TaN(11-20) [P-6m2] contact to TlAlF4(001)
functional: r²SCAN+rVV10 with HSE06 band edges
remark: this method failed a lab check: a barrier's change between two metals on one substrate
n-type barrier height: 1.40 eV
p-type barrier height: 3.86 eV